Computed values

DFT (r2SCAN) gives an O atom (bonded to 2 In and 2 Zn; 3.39 Å from the defect) at interstitial H (charge -1; as a hydroxyl; nearest metals Zn at 2.5 Å, In at 2.7 Å, In at 2.9 Å, Zn at 3.0 Å and In at 3.4 Å) in underdense amorphous InGaZnO4 of density 5.24 g/cm³ (remark: not checked against measurements; a learned potential made the glass; the structure isn't a minimum in HSE06; it may ionize in a larger cell; metals trap two of the electrons, and in HSE06 such forms are almost never as stable as charge +1; without the cell's charged background, about 0.2 eV higher per unit of positive charge; with the core hole its sign may differ) an initial-state O 1s binding-energy shift (relative to its element's mean in the defect-free film) of -0.78 eV and an initial-state O 1s binding-energy shift (relative to the same atom without the defect) of -0.88 eV.